Computed values

1. Ti at the Mo Σ3 (111) symmetric tilt GB with [1-10] tilt axis (bcc), solute on the Mo site 3.8 Å away from the interface plane, boundary area of 0.69 nm² per solute atom: r2SCAN meta-GGA (remark: this method missed its lab check) segregation energy from a substitutional site in bulk Mo (negative if bound) 0.18 eV